Q: What does rev-vdW-DF2 give for the band of the symmetric Ru-O stretch of O bonded to three Ru and Ti (the higher in wavenumber of 2 such; one mode per cell) at the reacting site after the step TiCl4 → TiCl3* + Cl* on Ru(0001), with a quarter layer of O in hcp hollows (2×2) (1.0 nm² cell) (remark: the product may have lower forms)?
A: The d<sub>avg</sub> of the bonds involved in the stretching mode is 2.194 angstrom.

Task: estimate the r2SCAN result for chlorine incorporated in place of oxygen in an amorphous oxide of In, Ga and Zn in the atomic ratio 1:4:1 (O site, d(O–Ga) = 1.85, 1.90, 2.13 Å and d(O–Zn) = 2.20 Å in the defect-free cell) (remark: a learned potential made the glass; not checked against measurements; one site in one model).
Answer: incorporation energy of ½Cl<sub>2</sub> into the O vacancy (initial charge 0, final charge +1, Fermi energy at the CBM, negative if exothermic) -1.30 eV and incorporation energy of ½Cl<sub>2</sub> into the O vacancy (initial charge +2, final charge +1, Fermi energy at the CBM, negative if exothermic) -1.09 eV

Q: What does harmonic transition-state theory on rev-vdW-DF2 give for O<sub>2</sub>* splitting into 2 O* on Ir(111) precovered with 1.9 hfac per nm² (1.61 nm² cell, hfac: hexafluoroacetylacetonate) (remark: this method missed its lab check on clean surfaces' barriers; any barrier to entering the layer is left out)?
A: The log10 of the reactive sticking coefficient at 300 °C, neglecting site blocking by the layer is 0.0.

Task: estimate the PBEsol on r2SCAN geometries result for the Sb<sub>Ni</sub> defect in dinickel silicide (Ni<sub>2</sub>Si) (space group Pnma) (most stable of the symmetry-inequivalent sites) (remark: not checked against measurements).
Answer: defect formation energy of dissolved Sb, chemical potentials fixed by bulk Sb and bulk Ni 4.15 eV

Task: estimate the r2SCAN result for N,F-codoped polar orthorhombic Hf<sub>0.5</sub>Zr<sub>0.5</sub>O<sub>2</sub> (Pca2_1) with N on 3.12% and F on 3.12% of the anion sites (stress-free, one Hf<sub>16</sub>Zr<sub>16</sub>O<sub>60</sub>N<sub>2</sub>F<sub>2</sub> SQS, homogeneous ferroelectric reversal along the tetragonal-mediated path) (remark: the same calculation in r2SCAN+rVV10 missed its lab check; real films switch at far lower fields).
Answer: forward-switching intrinsic E<sub>c</sub>, from the steepest gradient of the energy–polarization path 13.9 MV/cm and E<sub>c</sub>,int from the path's maximum slope, backward direction 14.7 MV/cm

Task: estimate the r2SCAN + Kubo-Greenwood on PBEsol geometries result for F randomly substituted for Ir in IrAl (space group Pm-3m) (12% of Ir sites, equivalent to 6.1 per 100 total lattice sites, no thermal vibrations, isotropic average) (remark: spin-orbit coupling, which is left out, would probably raise it; many defects may have changed form on relaxing; not fully relaxed).
Answer: residual (zero-temperature) resistivity 141 μΩ·cm and ratio of residual resistivity ρ<sub>0</sub> to defect content 23 μΩ cm per % of sites

Task: estimate the RPBE result for a single S adatom on Re(0001) (remark: not checked against measurements).
Answer: atomic adsorption energy with respect to the isolated atom (negative means binding) -5.326 eV

Task: estimate the HSE06 on r2SCAN+rVV10 geometries result for a parallel bilayer of Bi2Te3 in AbCaB AbCaB stacking (stacking listed bottom to top, anions in uppercase) (remark: not checked against measurements).
Answer: VBM energy at 0.08 of the way from Γ to K, with the vacuum level above the slab set to zero -5.495 eV, fraction of the VBM state localized on layer 1 from the bottom 50 %, fraction of the VBM state localized on layer 2 from the bottom 50 %, vacuum-aligned CBM at the Gamma point (top-side vacuum reference) -4.312 eV, projected weight of the lowest-energy conduction band state on layer 1 from the bottom 50 % and projected weight of the lowest-energy conduction band state on layer 2 from the bottom 50 %